DFT-HSE06 gives Va_N in wurtzite GaN (charge 0, spin 1/2, about Cs symmetry, nucleus: Ga with 4 N at 1.94 to 1.95 Å, 5.57 Å from the atom with the most spin, mean of 4 alike) (remark: the isotropic part lacks core polarization) a principal value of A(⁶⁹Ga) closest to zero of 47.0 MHz, an intermediate-magnitude principal value of the ⁶⁹Ga hyperfine tensor of 47.2 MHz and a gallium-69 hyperfine parameter along the principal axis of strongest coupling of 53.1 MHz.
DFT-HSE06 gives C on O's site in beta-Ga2O3 (C2/m) (charge +3, spin 1/2, on the O site with 3 Ga at a mean 1.91 Å, about C1 symmetry, nucleus: Ga with 4 O at 1.79 to 1.95 Å, 2.59 Å from the atom with the most spin) (remark: this charge is never the stable one; the isotropic part lacks core polarization) a principal value of A(⁶⁹Ga) closest to zero of 88.7 MHz, an intermediate-magnitude principal value of the ⁶⁹Ga hyperfine tensor of 92.2 MHz and a gallium-69 hyperfine parameter along the principal axis of strongest coupling of 108 MHz.
DFT-HSE06 gives the Va_Ga-Sn_In complex in GaInO4Zn (P2/m, #10) (Ga and Zn ordered in rows, charge -1, spin 1/2, on the In site with 6 O at a mean 2.19 Å, about C1 symmetry, nucleus: Ga with 5 O at 1.81 to 2.14 Å, 2.14 Å from the atom with the most spin) (remark: the isotropic part lacks core polarization) a principal value of A(⁶⁹Ga) closest to zero of -52.2 MHz, an intermediate-magnitude principal value of the ⁶⁹Ga hyperfine tensor of -52.7 MHz and a gallium-69 hyperfine parameter along the principal axis of strongest coupling of -54.8 MHz.